First-principles data

* WRe3B8 (Cm): GGA-PBEsol density of states within about 0.4 eV of the Fermi level 0.255 states/eV per atom
* ordered W0.6Mo0.4 (C2/m): GGA-PBEsol shortest distance between two atoms 2.720 Å
* In2AlP2As (P3m1), (11-20) surface plane, 6.1-Å-thick slab: GGA-PBEsol mean distance to the nearest neighbour 2.461 Å, distance between the film's outermost nuclei 4.864 Å, shortest distance between two atoms 2.350 Å
* ScCl3 (R-3), S substituting for Cl, under +1.5% of biaxial strain in the (0001) plane, 1 in 24: GGA-PBEsol net spin moment of the cell 1 μB, largest spin moment on one atom 0.799 μB
* TaNb2N3 (Amm2), W incorporated on the Ta sublattice, 1 out of 5: r²SCAN substitution energy 1.76 eV
* rock-salt CdSe, (001) surface plane, 8.6-Å-thick slab: DFT-LDA density of states within about 0.2 eV of the Fermi level 0.223 states/eV per atom
* ordered Al0.5Ga0.5N (Pca21), (100) surface plane, 5.5-Å-thick slab: HSE06@PBE calculated band gap 3.34 eV
* CdMgMoWO8 (P2): DFT-LDA volume 11.3 Å³ per atom
* Si2CGe (R3m), (11-20) surface plane, 10.0-Å-thick slab: DFT-LDA work function 4.56 eV
* In6P4SbAs (C2): GGA-PBE volume 28.5 Å³ per atom
* Cu3Au-type TiZn3, (111) surface plane, 8.9-Å-thick slab: optB86b-vdW work function 4.23 eV
* TaMoCN (P-6m2): r²SCAN volume 10.8 Å³ per atom
* Sb2S3 (P-3m1), freestanding sheet, 2 ML: PET-OMat-S+D3(BJ) (machine-learned potential) cleavage energy 0.29 J/m²
* Ga2NAs (P3m1), neutral Ga antisite on the As site, 36-atom host supercell: GGA-PBEsol density of states within about 0.4 eV of the Fermi level 0.132 states/eV per atom
* wurtzite GaP, (10-10) surface plane, 13.3-Å-thick slab: HSE06@PBE ionization potential 5.63 eV [expt.: GaP (F-43m): ionisation energy = 6 eV (approximate)]
* HfSnS4 (Imma), (110) surface, 5.2 Å film: GGA-PBE surface energy 0.33 J/m²